DFT results

Formula & Symmetry & System & Method & Result \\
\hline
Heusler Ru2MnGa & Fm-3m & (100)-oriented surface & DFT (r2SCAN) & γ_surf 2.61 J/m^2 \\
PtIn2Se5 & I-4m2 & - & DFT (r2SCAN) & crystal density 6.52 g/cm^3; formation energy ΔE_cp relative to the most competing phases 24 meV atom⁻¹; cohesive energy E_c 3.47 eV per atom \\
SrInRuO5 & C2/c & - & r²SCAN+rVV10 & max. atomic moment 1.55 μB; magnetic polarization J 0.00 T; energy of the lowest non-ferromagnetic order relative to the ferromagnetic state -153 meV per magnetic atom \\
NaLi2B3C3 & Pnma & - & diffusion Monte Carlo on cohesion (with LDA's fixed nodes) & E_coh (DMC) 5.32 eV per atom \\
Au2Sb & P2_1/m & - & r²SCAN+rVV10 & magnetization M 0.00 Bohr magnetons per atom \\
alpha-aluminium arsenate & - & - & diffusion Monte Carlo on cohesion (with LDA's fixed nodes, against r²SCAN+rVV10) & DMC correction to the cohesive energy -0.03 eV per atom \\
FeAl15C12 & R3m & - & DFT (r2SCAN) & crystal density 3.12 g/cm^3; formation energy ΔE_cp relative to the most competing phases 82 meV atom⁻¹; cohesive energy E_c 5.48 eV per atom \\
NbSeO4 & Pmm2 & - & r²SCAN+rVV10 & cell volume per atom 16.8 Å³/atom \\
Lu2Bi3 & P4/nmm & - & r²SCAN+rVV10 & cell volume per atom 29.2 Å³/atom \\
Ti12Mn12C5 & F-43m & - & DFT (r2SCAN) & G-modulus 98 GPa; Young's modulus E 219 GPa \\
Mo3Fe2C & P4_132 & (100)-oriented surface & DFT (r2SCAN) & work function Φ 4.24 eV \\
NaLiInGe & P-3m1 & - & DFT (r2SCAN) & magnetization M 0.00 Bohr magnetons per atom \\
TiW3N4 & C2 & - & DFT (r2SCAN) & heat of formation -0.71 eV per atom \\
CaScCCl & P6_3mc & - & DFT (r2SCAN) & cell volume per atom 19.7 Å³/atom \\
Ca3NbO5 & P2_1/c & - & DFT (r2SCAN) & theoretical direct band gap 1.27 eV \\
NbV5AuSn & Pmm2 & - & DFT (r2SCAN) & G-modulus 72 GPa; Young's modulus E 185 GPa \\
Ti3Sn & Pm-3n & - & DFT (r2SCAN) & G-modulus 69 GPa; Young's modulus E 173 GPa \\
ZrTa5C2 & C2/m & - & DFT (r2SCAN) & crystal density 13.64 g/cm^3; formation energy ΔE_cp relative to the most competing phases 51 meV atom⁻¹; cohesive energy E_c 8.07 eV per atom; density of states at the Fermi level 0.46 per eV per atom \\
V3ZnN & R-3m & (10-11)-oriented surface & DFT (r2SCAN) & γ_surf 1.89 J/m^2 \\
MnFe2GaN4 & I-4 & - & DFT (r2SCAN) & cell volume per atom 11.2 Å³/atom \\
LiTaSi2N4 & P6_3/mmc & - & DFT (r2SCAN) & magnetization M 0.00 Bohr magnetons per atom \\
BiTaCl8 & Pnma & - & rev-vdW-DF2 & cell volume per atom 29.8 Å³/atom \\
NaFeGa4O8 & Cm & - & r²SCAN+U & heat of formation -2.07 eV per atom \\
Ti2MoN4 & Cmcm & - & DFT (r2SCAN) & theoretical E_g 0.00 eV \\